Calculated properties

* Hg6SeSTe4 in Cm: AM05 energy of mixing from Hg3SeTe2 and Hg3STe2 in the Cm structure 0.429 meV/atom